DFT results

r2SCAN+SOC predicts that Zn3Al in R-3m (on the lattice of Au3Al) has a calculated electronic band gap of 0.0 eV. HSE06 predicts that Y2MoAl3 in R-3m (on the lattice of Sc2MoAl3) has a calculated electronic band gap of 0.0 eV.